## Ba5Ca (space group P4/mmm), neutral Ba vacancy (next to 8 Ba), 24-atom cell, Ca-rich
GGA-PBEsol results
E_form: 1.12 eV

## Fe6BSi2 (space group P31m, No. 157), neutral antisite silicon on the iron sublattice (14-fold site), 27-atom cell, from the pure elements
N12 results
remark: doubtful: it includes the strain energy of another functional's geometry
E_form: 0.10 eV

## Sc6Si2Te3Se (space group P-1), neutral Te vacancy (site 1 of 2), 36-atom cell, from the pure elements
HSE results
remark: doubtful: it includes the strain energy of another functional's geometry
E_form: 3.76 eV

## CrZnScO4 (space group Imma, No. 74), neutral antisite zinc on the chromium sublattice, 28-atom cell, from the pure elements
HSE results
remark: doubtful: it includes the strain energy of another functional's geometry
E_form: 3.85 eV

## Ga4In3P4As3 (space group R3m, No. 160), neutral antisite indium on the arsenic sublattice (next to 1 Ga and 3 In), 42-atom cell, from the pure elements
r²SCAN results
E_form: 2.41 eV

## Al6Ga2Ru (space group P31m, No. 157), neutral vacant gallium site, 27-atom cell, from the pure elements
GGA-PBEsol results
E_form: 1.40 eV

## Au4KFrP2 (space group I-4m2, No. 119), neutral phosphorus interstitial, 32-atom cell, from the pure elements
r2SCAN+SOC results
remark: doubtful: it includes the strain energy of another functional's geometry
E_form: 1.87 eV

## InAg2La5 (space group I4/mcm, No. 140), neutral vacant indium site, 32-atom cell, from the pure elements
LDA results
remark: doubtful: it includes the strain energy of another functional's geometry
E_form: 2.60 eV

## AlZnBa4 (space group P4/mmm, No. 123), neutral aluminum interstitial, 24-atom cell, from the pure elements
GGA-PBEsol results
E_form: 0.46 eV

## SnLa3O2 (space group I4/mmm, No. 139), neutral vacant lanthanum site (4-fold site), 30-atom cell, from the pure elements
GGA-PBEsol results
E_form: 0.47 eV

## ScZr4Se8 (space group R-3m), neutral Ar interstitial, 26-atom cell, from the pure elements
PET-OMAD-S (machine-learned potential) results
E_form: 2.79 eV

## Y5AgCu2 (space group I4/mcm), neutral Y vacancy (12-fold site), 32-atom cell, from the pure elements
GGA-PBEsol results
E_form: 1.86 eV

## Sn7Ni3 (space group Im-3m, No. 229), neutral vacant tin site (7-fold site), 40-atom cell, Sn-rich
optPBE-vdW results
remark: doubtful: it includes the strain energy of another functional's geometry
E_form: -0.55 eV

## WTaSe3Te (space group Imm2, No. 44), neutral antisite selenium on the tellurium sublattice, 24-atom cell, from the pure elements
MACE-MPA-0 (machine-learned potential) results
remark: doubtful: it includes the strain energy of another functional's geometry
E_form: -0.67 eV

## Zr3N2S (space group P63/mmc, No. 194), neutral vacant sulfur site, 48-atom cell, from the pure elements
PET-OMAD-S (machine-learned potential) results
E_form: 3.41 eV

## ReVW2S8 (space group Pmm2, No. 25), neutral vacant tungsten site (site 2 of 2), 24-atom cell, from the pure elements
rVV10 results
E_form: 5.61 eV

## Pt2SnHfS8 (space group P1, No. 1), neutral antisite sulfur on the platinum sublattice (site 2 of 2), 24-atom cell, from the pure elements
r2SCAN+rVV10 results
remark: doubtful: it includes the strain energy of another functional's geometry
E_form: 2.94 eV

## YIn3N4 (space group Pm-3m), neutral In vacancy, 32-atom cell, from the pure elements
PET-MAD-S 1.6 (machine-learned potential) results
E_form: 4.42 eV

## Cu4CsS3 (space group P4/mmm, No. 123), neutral vacant copper site, 32-atom cell, from the pure elements
PET-MAD-S 1.6 (machine-learned potential) results
E_form: 0.46 eV

## RhNb14Ta (space group P4/mmm, No. 123), neutral vacant niobium site (site 4 of 5), 32-atom cell, from the pure elements
MACE-MPA-0 (machine-learned potential) results
E_form: 2.47 eV

## Pd13Sn2 (space group P-1), neutral Pd vacancy (site 3 of 7), 30-atom cell, Pd-rich
r2SCAN+D3(BJ)-ATM results
remark: doubtful: it includes the strain energy of another functional's geometry
E_form: 1.10 eV

## CrMoNb2N4 (space group C2/m, No. 12), neutral antisite chromium on the niobium sublattice, 32-atom cell, from the pure elements
r2SCAN+rVV10 results
remark: doubtful
E_form: 1.95 eV

## MgHg3Zn2S6 (space group Cm), neutral S vacancy (next to 3 Hg and 1 Mg), 36-atom cell, from the pure elements
PET-OMAD-S (machine-learned potential) results
E_form: 1.55 eV

## ZnAg2SiTe4 (space group I-42m, No. 121), neutral antisite zinc on the silicon sublattice, 32-atom cell, from the pure elements
r2SCAN+D3(BJ) results
E_form: -0.36 eV

## Cr2W (space group Fd-3m, No. 227), neutral vacant chromium site, 24-atom cell, Cr-rich
GGA-PBEsol results
E_form: 1.93 eV

## Fe4La3CaO12 (space group Pm, No. 6), neutral vacant oxygen site (site 2 of 8), 40-atom cell, from the pure elements
r²SCAN results
E_form: 3.52 eV

## WSSe (space group Pm, No. 6), neutral vacant sulfur site (site 1 of 4), 24-atom cell, from the pure elements
rev-vdW-DF2 results
E_form: 3.68 eV

## MoNb6TaC4 (space group P3m1, No. 156), neutral vacant carbon site (site 2 of 4), 48-atom cell, from the pure elements
r²SCAN results
E_form: 3.30 eV

## Sn3O4 (space group Pbam, No. 55), neutral vacant tin site (6-fold site), 42-atom cell, Sn-rich
GGA-PBEsol results
E_form: 4.16 eV

## CrPt2Al (space group P4/mmm), neutral Al-on-Cr antisite, 32-atom cell, from the pure elements
GGA-PBEsol results
E_form: -1.82 eV

## Al4PSb3 (space group R3m, No. 160), neutral antisite antimony on the phosphorus sublattice, 32-atom cell, from the pure elements
HSE results
remark: doubtful: it includes the strain energy of another functional's geometry
E_form: 0.38 eV

## Al4ZnO7 (space group C2/c, No. 15), neutral vacant oxygen site (site 1 of 4), 48-atom cell, from the pure elements
HSE results
E_form: 6.54 eV